{"compound": "In₃Ag₂Co₂Sb₃", "space_group": "P3m1", "system": "under an applied pressure of 8 GPa", "method": "AM05", "near-Fermi-level density of states (DOS, window half-width ≈ 0.2 eV) [states/eV per atom]": 0.471}
{"compound": "Hf₄MgC₂As", "space_group": "P-6m2", "system": "ε_[0001] = +0.8%, uniaxial", "method": "TASK", "near-Fermi-level density of states (DOS, window half-width ≈ 0.2 eV) [states/eV per atom]": 0.441}
{"compound": "Hf₂NbSe₂Te₄", "space_group": "P3m1", "system": "biaxial ε∥ = +4.5%, (0001) plane", "method": "revTPSS", "near-Fermi-level density of states (DOS, window half-width ≈ 0.2 eV) [states/eV per atom]": 0.442}
{"compound": "YZr₂Ge₄", "space_group": "Immm", "method": "HISS+SOC", "near-Fermi-level density of states (DOS, window half-width ≈ 0.2 eV) [states/eV per atom]": 0.286}
{"compound": "TiMo₃W₂PtAl", "space_group": "Pm", "method": "r²SCAN+SOC", "near-Fermi-level density of states (DOS, window half-width ≈ 0.2 eV) [states/eV per atom]": 0.924}
{"compound": "TiTa5Ge3", "space_group": "R3", "system": "-0.8% biaxial strain in the (0001) plane", "method": "PBEsol", "near-Fermi-level density of states (DOS, window half-width ≈ 0.2 eV) [states/eV per atom]": 0.501, "ΔE vs. the undeformed cell [meV atom⁻¹]": 0.992, "average in-plane normal stress (+ tensile, − compressive) [GPa]": -0.994}
{"compound": "SnSi4C3Ge2", "space_group": "Imm2", "method": "rev-vdW-DF2", "near-Fermi-level density of states (DOS, window half-width ≈ 0.2 eV) [states/eV per atom]": 0.173}
{"compound": "CuSnBi", "space_group": "R-3m", "method": "HLE17", "remark": "doubtful", "near-Fermi-level density of states (DOS, window half-width ≈ 0.2 eV) [states/eV per atom]": 0.372}
{"compound": "PtSn4", "space_group": "Ccce", "system": "+2.25% shear strain between [010] and [001]", "method": "TM", "near-Fermi-level density of states (DOS, window half-width ≈ 0.2 eV) [states/eV per atom]": 0.314}
{"compound": "SrAg2Si2", "space_group": "I4/mmm", "system": "+1% biaxial strain in the (001) plane", "method": "r2SCAN", "near-Fermi-level density of states (DOS, window half-width ≈ 0.2 eV) [states/eV per atom]": 0.299, "ΔE vs. the undeformed cell [meV atom⁻¹]": 1.385, "average in-plane normal stress (+ tensile, − compressive) [GPa]": 1.147}
{"compound": "V₆MoFe", "space_group": "P4/mmm", "method": "PBEsol", "near-Fermi-level density of states (DOS, window half-width ≈ 0.2 eV) [states/eV per atom]": 0.989}
{"compound": "Ti₂NbAl", "space_group": "P4/mmm", "system": "at the lattice parameters of Ti₂MoAl", "method": "PBEsol", "near-Fermi-level density of states (DOS, window half-width ≈ 0.2 eV) [states/eV per atom]": 1.000, "average electron speed at the Fermi level [10⁵ m/s]": 3.428, "isotropic shear modulus μ (Hill approximation) [GPa]": 60.83, "Hill-averaged Young's modulus [GPa]": 161.1, "elastic stiffness c11 [GPa]": 206.6, "elastic stiffness c12 [GPa]": 144.7}
{"compound": "orthorhombic Cu₃Ge", "system": "ε_[010] = +0.8%, uniaxial", "method": "r2SCAN", "near-Fermi-level density of states (DOS, window half-width ≈ 0.2 eV) [states/eV per atom]": 0.262, "ΔE vs. the undeformed cell [meV atom⁻¹]": 0.168, "axial stress under uniaxial loading (tensile positive) [GPa]": 0.905}
{"compound": "Y2Pt2Ga3", "space_group": "C2/m", "system": "on the lattice of Y2Ni2Ga3", "method": "GAM", "near-Fermi-level density of states (DOS, window half-width ≈ 0.2 eV) [states/eV per atom]": 0.551}
{"compound": "L21 CrNi₂Al", "method": "LDA (VWN)", "near-Fermi-level density of states (DOS, window half-width ≈ 0.2 eV) [states/eV per atom]": 0.969, "average electron speed at the Fermi level [10⁵ m/s]": 2.112, "spin polarization P close to the Fermi level [%]": 13.58, "largest atomic spin magnetic moment [Bohr magnetons]": 2.315}
{"compound": "InHfTi₂N₄", "space_group": "P2/m", "method": "optPBE-vdW", "near-Fermi-level density of states (DOS, window half-width ≈ 0.2 eV) [states/eV per atom]": 0.496}